DFT results

| Crystal | Case | Method | Remark | Surface segregation energy from a substitutional site in bulk Cu, solute left at its as-cleaved site (negative if bound) [eV] |
|---|---|---|---|---|
| Ru at the Σ13 (510)[001] symmetric tilt grain boundary in fcc Cu | one solute atom per 0.98 nm² | r2SCAN meta-GGA | not checked against measurements | 0.55 |